Calculated properties

Q: What does DFT (LDA) give for a V_{Ga}⁰ center (site 6 of 6) in AsGa₆P₅ in No. 156 (36-atom simulation cell, with respect to the elemental phases) (remark: doubtful)?
A: The formation energy E_f is 3.05 eV.

Q: What does optB88-vdW give for BaHfN₂ (112̄0) in No. 160 (d_slab = 9.1 Å)?
A: The ionization energy is 2.39 eV.

Q: What does r2SCAN+rVV10 give for a nanosheet of S₂V in No. 164 (2L)?
A: The electronic DOS in a window of about ±0.2 eV centered on the Fermi energy is 0.742 states/eV per atom.

Task: estimate the SevenNet-l3i5 (machine-learned potential) result for a N_{O} center (site 1 of 4) in ordered Mg₀.₂₅Zn₀.₇₅O in No. 156 (1 in every 16 substituted).
Answer: substitution energy E_sub 4.55 eV

Q: What does WC give for a thin film exposing the (101̄0) face of AgGeTi (film thickness ~12 Å, plane indexed on the ordered lattice, Zn replacing the outermost Ag atoms)?
A: The work function is 3.78 eV.

Task: estimate the DFT-PBEsol result for Ag₃In₂Sn in No. 123.
Answer: electronic DOS in a window of about ±0.4 eV centered on the Fermi energy 0.363 states/eV per atom

Q: What does DFT-HSE06 give for AsIn₃P₂ (010) in No. 44 (d_slab = 6.4 Å)?
A: The E_vac − E_CBM is 4.27 eV.

Q: What does DFT-PBEsol give for rutile-type Br₂Ca (001) (d_slab = 11.0 Å)?
A: The E_vac − E_CBM is 1.68 eV.

Task: estimate the DFT-r2SCAN result for a N_{O} center (site 2 of 7) in GeInO₇ScSi in No. 1 (1 in every 21 substituted).
Answer: net spin magnetisation per cell 1 Bohr magnetons and highest spin moment of any atom 0.614 Bohr magnetons

Task: estimate the DFT-PBEsol result for a V_{Sn}⁰ center (next to 6 Ca and 3 Cd) in CaCdSn in No. 157 (simulation box of 27 atoms).
Answer: electronic DOS in a window of about ±0.4 eV centered on the Fermi energy 0.240 states/eV per atom

Task: estimate the DFT-r2SCAN result for C₃Ge₂Si₅ in No. 8.
Answer: electronic DOS in a window of about ±0.4 eV centered on the Fermi energy 0.097 states/eV per atom

Task: estimate the DFT-PBEsol result for ordered Ga₀.₅Al₀.₅As (010) in No. 8 (d_slab = 8.0 Å).
Answer: ionization energy 5.20 eV

Q: What does DFT-r2SCAN give for zircon-type O₄PY (110) (d_slab = 4.9 Å)?
A: The ⟨d_NN⟩ is 1.664 Å, the distance between the top and bottom atomic planes of the slab is 4.256 Å and the minimum distance between any two atoms is 1.525 Å.

Task: estimate the PBE+D3(BJ) result for a nanosheet of ordered AlSe₀.₅S₀.₅ in No. 160 (2L) (remark: doubtful).
Answer: E_vac − E_CBM 4.03 eV

Task: estimate the HSE06@PBE result for ordered Ga₀.₅Al₀.₅P (010) in No. 26 (d_slab = 13.4 Å).
Answer: E_vac − E_CBM 3.82 eV

Task: estimate the MACE-MPA-0 (machine-learned potential) result for a neutral O vacancy (site 7 of 9) in LaYO3 in P1 (30-atom cell, from the pure elements).
Answer: formation energy E_f 6.33 eV